PBEsol gives ordered Hf0.8Zr0.2N in #166 a density of states within about 0.2 eV of the Fermi energy of 0.315 states/eV per atom.
PBE predicts that RuTiO4 in #65 (+1.5% biaxial strain in the (100) plane) has a density of states within about 0.2 eV of the Fermi energy of 0.591 states/eV per atom, a spin polarisation near the Fermi level of -43.39 %, a largest single-site spin moment (m_max) of 0.826 Bohr magnetons, an energy relative to the unstrained structure of 8.163 meV atom⁻¹ and a mean in-plane stress (negative in compression) of 7.747 GPa.
PBE predicts that PtHf in #221 (on the lattice of HfRu) has a density of states within about 0.2 eV of the Fermi energy of 0.777 states/eV per atom, an average Fermi velocity of 6.377 10⁵ m/s, a VRH shear modulus G of 38.61 GPa, an isotropic Young's modulus in the Voigt–Reuss–Hill (VRH) scheme of 110.3 GPa, a second-order elastic constant C11 of 276.7 GPa and a second-order elastic constant C12 of 245.2 GPa.
WC predicts that LaCa7 in #187 (-3% biaxial strain in the (0001) plane, other dimensions held) has a density of states within about 0.2 eV of the Fermi energy of 1.506 states/eV per atom, an energy relative to the unstrained structure of 13.48 meV atom⁻¹ and a mean in-plane stress (negative in compression) of -1.984 GPa.
MS2 gives Sn2SiC in #187 a density of states within about 0.2 eV of the Fermi energy of 0.594 states/eV per atom and an average Fermi velocity of 5.439 10⁵ m/s.
r2SCAN predicts that antiperovskite Ti3InC in Pm-3m has a density of states within about 0.2 eV of the Fermi energy of 0.608 states/eV per atom.
PBE+D3(BJ) gives MoTaS4 in #187 (-2% biaxial strain in the (0001) plane) a density of states within about 0.2 eV of the Fermi energy of 0.385 states/eV per atom, an energy relative to the unstrained structure of 13.39 meV atom⁻¹ and a mean in-plane stress (negative in compression) of -5.901 GPa.
r2SCAN predicts that Ge2Si in #139 (remark: doubtful) has a density of states within about 0.2 eV of the Fermi energy of 0.389 states/eV per atom.
PW91 gives cubic FeBaO3 (+1% biaxial strain in the (001) plane) a density of states within about 0.2 eV of the Fermi energy of 0.231 states/eV per atom, a spin polarisation near the Fermi level of -22.22 % and a largest single-site spin moment (m_max) of 2.819 Bohr magnetons.
PBE predicts that In2Pb in Fd-3m has a density of states within about 0.2 eV of the Fermi energy of 0.504 states/eV per atom.
optB88-vdW predicts that Ag (metallic silver) in #166 (at 4 GPa) has a density of states within about 0.2 eV of the Fermi energy of 0.278 states/eV per atom and an average Fermi velocity of 13.29 10⁵ m/s.
LDA gives NiCoSi2 in #26 (at 6 GPa) a density of states within about 0.2 eV of the Fermi energy of 0.337 states/eV per atom.